Computed values

bare Si(100)-p(2×2) with buckled dimers, reaction Zr(NEtMe)4 → Zr(NEtMe)3* + NEtMe* (dissociative adsorption), simulation box cross-sectional area: 1.18 nm2
functional: r2SCAN+rVV10
remark: crowded by its periodic images; the saddle covers only a later part of the step
TS bond length of the new Zr-Si bond: 2.87 Å
TS bond length of the new N-Si bond: 1.78 Å
TS bond length of the scissile Zr-N bond: 3.18 Å